First-principles data

According to SCAN, monoclinic HfZrTi₂O₈ in #5 (remark: doubtful: it includes the strain energy of another functional's geometry) has an excess enthalpy over a mechanical mixture of C2 HfTiO₄ and C2 ZrTiO₄ of 0.840 meV atom⁻¹.